Simulation summary

Within one-shot HSE06 on r2SCAN+rVV10 orbitals and geometries, a free-standing (111) film of 5 cation layers cut from polar orthorhombic (Pca21) ZrO2 (polar axis c, with 1 × (3 O replaced by 2 N) on each face per 46 Å² cell) (remark: not checked against measurements; it may have no barrier to the lower form; only metastable) is found to have a change in ionization potential relative to the bare film (from the bulk VBM, averaged over both surfaces) of -0.33 eV.

a free-standing (001) nanosheet of β-Ga₂O₃ (C2/m) containing 6 layers of cations (indexed on a 12.2 × 3.0 × 5.8 Å cell, 2×1 cell, with 4 H2O taken up on each face per 37 Å² cell) was studied in one-shot HSE06 on r2SCAN+rVV10 orbitals and geometries (remark: not checked against measurements; some molecules are loosely bound and turn easily; sensitive to the arrangement of H), where its change in ionization potential relative to the bare film (from the bulk VBM, averaged over both surfaces) equals -2.34 eV.

Within one-shot HSE06 on r2SCAN+rVV10 orbitals and geometries, a free-standing (100) film of 6 cation layers cut from θ (C2/m) Al2O3 (indexed on a 11.8 × 2.9 × 5.6 Å cell, 2×1 cell, with 1 H2O taken up on each face per 33 Å² cell) (remark: not checked against measurements; sensitive to the arrangement of H) is found to have a change in ionization potential relative to the bare film (from the bulk VBM, averaged over both surfaces) of -1.27 eV.

a freestanding Hf₀.₅Zr₀.₅O₂ membrane with (001) faces and 6 cation layers, derived from the antipolar orthorhombic Pbca polymorph (indexed on a 10.0 × 5.2 × 5.1 Å cell, Hf and Zr in alternate planes, with 5 H2O taken up on each face per 53 Å² cell) was studied in one-shot HSE06 on r2SCAN+rVV10 orbitals and geometries (remark: not checked against measurements; some molecules are loosely bound and turn easily; sensitive to the arrangement of H), where its change in ionization potential relative to the bare film (from the bulk VBM, averaged over both surfaces) equals -0.78 eV.

free-standing TiO₂ in the rutile structure (P42/mnm, (001) slab, thickness = 10 cation layers) (2×2 cell, with 2 NH3 taken up on each face per 84 Å² cell) was studied in one-shot HSE06 on r2SCAN+rVV10 orbitals and geometries (remark: not checked against measurements; sensitive to the arrangement of H), where its change in ionization potential relative to the bare film (from the bulk VBM, averaged over both surfaces) equals -0.60 eV.

Within one-shot HSE06 on r2SCAN+rVV10 orbitals and geometries, a free-standing (001) film of 6 cation layers cut from monoclinic (P21/c) HfO2 (with 4 H2O taken up on each face per 26 Å² cell) (remark: not checked against measurements; some molecules are loosely bound and turn easily; sensitive to the arrangement of H) is found to have a change in ionization potential relative to the bare film (from the bulk VBM, averaged over both surfaces) of -1.05 eV.

an isolated GaN(112̄0) slab of 10 cation planes built from the P6_3mc wurtzite phase (with 3 HF taken up on each face per 29 Å² cell) was studied in one-shot HSE06 on r2SCAN+rVV10 orbitals and geometries (remark: not checked against measurements; some molecules are loosely bound and turn easily; sensitive to the arrangement of H), where its change in ionization potential relative to the bare film (from the bulk VBM, averaged over both surfaces) equals 1.06 eV.